## GeSe3V in P2_1/m
r²SCAN+rVV10 results
centroid of the occupied Se 4p PDOS (EF = 0): -3.07 eV

## CsH9K2Mg3 in R-3m
r²SCAN shifted to the HSE06 gap results
refractive index n (λ → ∞): 1.75
high-frequency dielectric constant: 3.07
n at 589 nm: 1.80
long-wavelength Δn: 0.002
refractive-index anisotropy at 589 nm: 0.004
constringence: 24

## Au5CuY6 in Cmmm
DFT-r2SCAN results
reflectance at 450 nm: 31 %
reflectance at 550 nm: 36 %
reflectance at 633 nm: 50 %
reflectance at 650 nm: 55 %

## C3Cr4Ga3Sc2 in C2/c
DFT-r2SCAN results
3d-projected electron count per Sc site in the occupied bands: 1.8
centroid of the occupied Sc 3d PDOS (EF = 0): -2.61 eV
3d-projected electron count per Cr site in the occupied bands: 5.0
centroid of the occupied Cr 3d PDOS (EF = 0): -2.44 eV
4s-projected electron count per Ga site in the occupied bands: 1.0
centroid of the occupied Ga 4s PDOS (EF = 0): -7.10 eV

## C9H14GdN3O10 in P-1
r²SCAN+rVV10 results
shortest H–O bond length: 0.97 Å
shortest H–C bond length: 1.09 Å
shortest C–O bond length: 1.23 Å
shortest N–C bond length: 1.33 Å
shortest Gd–O bond length: 2.37 Å

## KSeO3F in P-3m1
DFT-r2SCAN results
heat of formation: -1.40 eV atom⁻¹

## Cu3F8Rb2 in C2/m
DFT-HSE06 results
calculated band gap Eg: 4.47 eV

## H2PbSr3 in Cmcm
r²SCAN+rVV10 results
DOS effective mass md* of the conduction band: 0.32 m₀
Nc at 300 K: 4.6e+18 cm^-3
energy separation to the next conduction band: 0.62 eV
hole eff. mass: 0.67 m₀
hole density-of-states effective mass: 1.2 m₀
effective DOS Nv (T = 300 K): 3.2e+19 cm^-3

## GeSiTi4 in P4/mcc
DFT-r2SCAN results
σ_abs/V for a small spherical nanoparticle in water at λ = 400–700 nm: 15 μm²/μm³
σ_abs/V for a small spherical nanoparticle in water at λ = 700–1350 nm: 5.1 μm²/μm³

## Ag3Cl2F3 in Cm
DFT-r2SCAN results
PDOS(EF) of silver 4d orbitals per eV per atom of Ag: 0.54
PDOS(EF) of chlorine 3p orbitals per eV per atom of Cl: 0.46
PDOS(EF) of fluorine 2p orbitals per eV per atom of F: 0.20

## Ag3Bi2Fr3 in R-3m
r²SCAN+rVV10 shifted to the HSE06 gap results
refractive index n (λ → ∞): 2.89
high-frequency dielectric constant: 8.34
n at 589 nm: 4.18
long-wavelength Δn: 0.101
refractive-index anisotropy at 589 nm: 0.400
photon energy at which the direct absorption coefficient reaches 1 μm⁻¹: 1.80 eV

## Hf4Ni3Rh in Pmm2
DFT-r2SCAN results
σ_abs/V for a small spherical nanoparticle in water at λ = 400–700 nm: 16 μm²/μm³
σ_abs/V for a small spherical nanoparticle in water at λ = 700–1350 nm: 5.1 μm²/μm³

## Ag2Au8In in C2/m
DFT-r2SCAN results
average Bader volume of Ag: 16.4 Å3
average Bader volume of Au: 19.5 Å3
average Bader volume of In: 17.0 Å3

## LaSi2Zn2 in P4/mmm
DFT-r2SCAN results
⟨q_Bader⟩(La): 1.42 e
⟨q_Bader⟩(Zn): 0.04 e
⟨q_Bader⟩(Si): -0.75 e

## La3Si2O in C2/c
DFT-r2SCAN results
interband ε2 at 0.5 eV: 23
interband ε2 at 0.75 eV: 12
interband ε2 at 1 eV: 16
interband ε2 at 1.25 eV: 18
interband ε2 at 1.5 eV: 15
interband ε2 at 2 eV: 14

## RuZn5 in Cmmm
DFT-r2SCAN results
average Bader volume of Ru: 17.5 Å3
average Bader volume of Zn: 12.9 Å3

## Al2Fe8Si in C2/m
DFT-r2SCAN results
elastic stiffness constant C46: 53.3 GPa

## Sr2Pd6AlP in R-3m
DFT-r2SCAN results
interband ε2 at 0.5 eV: 47
interband ε2 at 0.75 eV: 48
interband ε2 at 1 eV: 38
interband ε2 at 1.25 eV: 27
interband ε2 at 1.5 eV: 22
interband ε2 at 2 eV: 16

## F4MnN2 in C2/m
DFT-HSE06 results
calculated minimum direct energy gap: 3.40 eV

## B6Ho4O15 in C2/c
DFT-r2SCAN results
shortest B–O bond length: 1.42 Å
shortest Ho–O bond length: 2.21 Å

## CoGaSn2Te in P4/mmm
DFT-r2SCAN results
centroid of the occupied Te 5p PDOS (EF = 0): -2.30 eV

## Tb2ErN3 in P-3m1
DFT-r2SCAN results
DOS effective mass md* of the conduction band: 0.54 m₀
Nc at 300 K: 1e+19 cm^-3
energy separation to the next conduction band: 3.49 eV
hole eff. mass: 0.47 m₀
hole density-of-states effective mass: 1.1 m₀
effective DOS Nv (T = 300 K): 2.9e+19 cm^-3

## Na3CrN3 in Cmc21
DFT-r2SCAN results
3d-projected electron count per Cr site in the occupied bands: 4.3
DOS-weighted average of E − E_VBM over occupied Cr 3d states: -3.60 eV
2p-projected electron count per N site in the occupied bands: 4.2
DOS-weighted average of E − E_VBM over occupied N 2p states: -2.34 eV

## AlAu2Ti3 in P4/mmm
DFT-r2SCAN results
heat of formation: -0.44 eV atom⁻¹

## AgMg2O6W in P1
DFT-r2SCAN results
energy above hull (E_hull): 96 meV/atom
cohesive energy of the solid: 5.25 eV atom⁻¹
volumetric mass density: 6.37 g/cm3
formation energy with SOC: -2.117 eV atom⁻¹

## K3Pb2S6U in C2/m
r²SCAN+rVV10 results
⟨q_Bader⟩(K): 0.81 e
⟨q_Bader⟩(Pb): 1.07 e
⟨q_Bader⟩(U): 2.18 e
⟨q_Bader⟩(S): -1.12 e

## Au2InZn2 in P4/mbm
DFT-r2SCAN results
plasma energy: 7.14 eV
rms band velocity at the Fermi level: 11.5 ×10⁵ m/s
ρ0 × λ: 11.5 ×10⁻¹⁶ Ω m²
min. plasma freq.: 7.08 eV
largest principal plasma frequency: 7.17 eV
electrical resistivity times electron mean free path (ρ·λ) for transport along the best axis: 11.2 ×10⁻¹⁶ Ω m²

## GaIrSrZn in R3m
DFT-r2SCAN results
absolute value of the nuclear quadrupole coupling constant of zinc: 29.2 MHz
position of the highest-frequency peak in the zinc NQR spectrum: 8.77 MHz
electric field gradient Vzz at Ga: 14.7 ×10²¹ V/m²
(Vxx − Vyy)/Vzz at the Ga site: 0.00
absolute value of the nuclear quadrupole coupling constant of gallium: 60.7 MHz
position of the highest-frequency peak in the gallium NQR spectrum: 30.3 MHz

## Ta2Se9 in C2/c
r²SCAN+rVV10 results
⟨q_Bader⟩(Ta): 1.61 e
⟨q_Bader⟩(Se): -0.36 e

## Ni2B in C2/m
DFT-r2SCAN results
NN B–B separation: 1.83 Å
shortest Ni–B bond length: 2.01 Å

## AgAuAl in Cmcm
DFT-r2SCAN results
4d-projected electron count per Ag site in the occupied bands: 9.8
centroid of the occupied Ag 4d PDOS (EF = 0): -5.30 eV
5d-projected electron count per Au site in the occupied bands: 9.6
centroid of the occupied Au 5d PDOS (EF = 0): -5.60 eV
3p-projected electron count per Al site in the occupied bands: 2.5
centroid of the occupied Al 3p PDOS (EF = 0): -4.59 eV

## InY2Zn2 in Cmmm
DFT-r2SCAN results
unscreened Drude ħω_p: 4.29 eV
lowest unscreened intraband plasma energy over electric-field directions: 3.64 eV
energy of the lowest plasmon mode: 12.81 eV
−Re(ε)/Im(ε) at a wavelength of 633 nm: 0.07
fraction of incident sunlight absorbed by an opaque specimen: 43 %
luminous transmittance T_lum for a 10 nm thin film: 34 %